DFT results

Calculations on one NH3 molecule in porous OSG (SiCOH) network of composition Si27C18O45H54 with three Si atoms for every two methyl groups with PBE0-D3(BJ) on r²SCAN+rVV10 geometries (remark: not checked against measurements; the glass is a bond-switching model; in some cells what the saddle joins is unconfirmed, or one of the path's saddles is unconfirmed, so the barrier may be too low, or a lower path may be missing, or the top is approximate, as no saddle converged) yield a gas permeation barrier, taken as the maximum insertion energy along the easiest path through the glass with respect to the free gas (median of 5 supercells) of -0.23 eV and a median diffusion activation energy ED (5 cells, maximum along the most favourable pathway through the glass, measured from the most stable site) of 0.17 eV.